DFT results

Formula & Case & Theory & Remark & Result \\
\hline
a-Al2O3 with a surface OH coverage of 7.2 per nm² & reaction AlMe3 → AlMe2* + Me* (AlMe3 = trimethylaluminium) at a full inhibitor layer of (dimethylamino)trimethylsilane (bound by SiMe3(NMe2) + H* → SiC3H9* + C2H7N; 2.7 per nm²), less one molecule per cell,, cell footprint 1.11 nm² & HSE06-D3(BJ)//r2SCAN+rVV10 & not checked against measurements; from a constrained structure, not a true saddle; one patch of a glass that a learned potential made; the slab has a lower form & saddle-point energy relative to the isolated reactants 0.19 eV; Ea from the adsorbed state 2.02 eV; shift of the transition-state energy by the inhibitor, inhibited less uninhibited surface, each at its best site 1.51 eV \\
SiO2 (amorphous, low density) & reaction Si-O + H2O → Si-OH + H-O of one molecule with one Si-O bond, mean of representative bonds, n = 3 & r2SCAN+rVV10 & barely checked against measurements; the glass is a bond-switching model; probably about 0.2 eV too low, to judge by coupled cluster on molecules & saddle-point energy (isolated molecule + pristine glass taken as zero) 1.28 eV; E_act with respect to the molecule's most favorable state next to the bond 1.62 eV \\
Ru (0001), bare & reaction HfCp(NMe2)3 → C11H22HfN3* + H* (by C-H scission; HfCp(NMe2)3 = (cyclopentadienyl)tris(dimethylamido)hafnium) at a full inhibitor layer of 3-hexyne (bound by hexyne → C6H9* + ½ H2; 3.2 per nm²), cell footprint 1.57 nm² & optB88-vdW//r2SCAN+rVV10 & not checked against measurements & saddle-point energy relative to the isolated reactants 1.04 eV; Ea from the adsorbed state 2.07 eV; shift of the transition-state energy by the inhibitor, inhibited less uninhibited surface, each at its best site 3.21 eV \\
amorphous Si3N4 surface with 4.3 NH2 nm⁻² and 4.3 NH nm⁻² & reaction [C7H5O2]* + Ru(tmm)(CO)3 → [C7H5O2]Ru(tmm)(CO)2* + CO (Ru(tmm)(CO)3 = tricarbonyl(trimethylenemethane)ruthenium) at a full inhibitor layer of benzoic acid (bound by PhCOOH + NH2* → C7H5O2* + NH3; 4.3 per nm²), cell footprint 1.16 nm² & HSE06-D3(BJ)//r2SCAN+rVV10 & not checked against measurements; from a constrained structure, not a true saddle; its edge-sharing tetrahedra may be unusually reactive; one patch of a glass that a learned potential made; the slab has a lower form & saddle-point energy relative to the isolated reactants 5.18 eV; Ea from the adsorbed state 5.71 eV \\
HfO2 (amorphous) & reaction Hf-O + H2 → Hf-H + H-O of one molecule with one Hf-O bond, lowest identified by screening such bonds & rev-vdW-DF2 on r2SCAN+rVV10 geometries & barely checked against measurements; a learned potential made the glass; probably about 0.2 eV too low, to judge by coupled cluster on molecules; the search is unsure in glasses with a metal; the attacked bond doesn't fully break; a higher saddle may lie on the way & saddle-point energy (isolated molecule + pristine glass taken as zero) 0.70 eV \\
W (110), bare & reaction Hf(NEtMe)4 → Hf(NEtMe)3* + NEtMe* (Hf(NEtMe)4 = tetrakis(ethylmethylamido)hafnium) at a full inhibitor layer of butylphosphonic acid (bound by BuPO3H2 → PC4H10O3* + ½ H2; 5.4 per nm²), cell footprint 1.48 nm² & r2SCAN+rVV10 & not checked against measurements; a surface atom is drawn up, over an unknown barrier; its electronic state is in doubt; the inhibitors move aside, over an unknown barrier; the top may be a constrained point on the way into the layer & saddle-point energy relative to the isolated reactants 9.43 eV; shift of the transition-state energy by the inhibitor, inhibited less uninhibited surface, each at its best site 12.70 eV \\
bare TiN(100) & reaction Ru(tmm)(CO)3 → Ru(tmm)(CO)2* + CO* (Ru(tmm)(CO)3 = tricarbonyl(trimethylenemethane)ruthenium) at a full inhibitor layer of ethanethiol (bound by EtSH → C2H5S* + ½ H2; 5.0 per nm²), less one molecule per cell,, 1.78 nm² cell & optB88-vdW//r2SCAN+rVV10 & not checked against measurements; a higher saddle may lie on the way; from a constrained structure, not a true saddle & saddle-point energy relative to the isolated reactants 1.14 eV; Ea from the adsorbed state 2.30 eV; shift of the transition-state energy by the inhibitor, inhibited less uninhibited surface, each at its best site 1.72 eV \\
Mo (110), bare & reaction Mo(CO)6 → Mo(CO)5* + CO* at a full inhibitor layer of butanoic acid (bound by nPrCOOH → C4H7O* + O* + ½ H2; 3.9 per nm²), less one molecule per cell,, cell footprint 1.54 nm² & rev-vdW-DF2//r2SCAN+rVV10 & not checked against measurements; a higher saddle may lie on the way; from a constrained structure, not a true saddle & saddle-point energy relative to the isolated reactants -0.47 eV; shift of the transition-state energy by the inhibitor, inhibited less uninhibited surface, each at its best site 4.16 eV \\
Cu (111), bare & reaction Hf(NMe2)4 → C8H23HfN4* + H* (by C-H scission; Hf(NMe2)4 = tetrakis(dimethylamido)hafnium) at a full inhibitor layer of trichloro(propyl)silane (bound by Si(nPr)Cl3 → SiC3H7Cl2* + Cl*; 2.0 per nm²), cell footprint 1.48 nm² & optB88-vdW//r2SCAN+rVV10 & not checked against measurements; an unconfirmed saddle; the inhibitors move aside, over an unknown barrier & saddle-point energy relative to the isolated reactants -0.68 eV; Ea from the adsorbed state 0.25 eV \\